Calculations on a defect pair of an interstitial H atom and La incorporated on the Hf sublattice in monoclinic HfO2 [P21/c] (charge -2, C1 symmetry, atom: the defect's H, with 2 Hf, 4 O and 1 La as neighbours) with r2SCAN meta-GGA yield a maximum eigenvalue of the atom's 3×3 on-site Hessian block (all other atoms frozen) of 6.73 eV/Å², an intermediate principal value of the onsite force-constant tensor Φ_ii (all other atoms clamped) of 5.56 eV/Å², a smallest eigenvalue of the on-site force-constant matrix with all other atoms held fixed of 3.15 eV/Å² and a harmonic zero-point energy difference (H minus D) of 63 meV.